Simulation summary

| crystal | symmetry | system | theory | remark | result |
|---|---|---|---|---|---|
| K4SbTaO6 | P3 | - | DFT-r2SCAN | doubtful | hole eff. mass (directional harmonic avg.) 5.784 mₑ |
| GeSi$_{5}$N$_{8}$ | Pm, monoclinic | +1% [100] uniaxial strain | GFN1-xTB (tight binding) | - | effective mass of electrons 0.93 mₑ |
| K$_{2}$TaNbS$_{6}$ | Pmm2, orthorhombic | - | MACE-MPA-0 (machine-learned potential) | - | lowest Γ-point phonon frequency excluding acoustic modes (imaginary reported as negative) 21.86 cm^-1 |
| Na$_{2}$Sn$_{2}$O$_{3}$ | R$\bar{3}$m, rhombohedral | - | GW (G0W0 from PBE) | - | calculated electronic band gap 2.3 eV |